| Formula | Space group | Method | Volume per atom [Å³/atom] |
|---|---|---|---|
| cubic Cu2Te | - | DFT (PBE) | 19.6 |
| HfWMoC2 | R3m, #160 | PET-OMat-S (machine-learned potential) | 12.7 |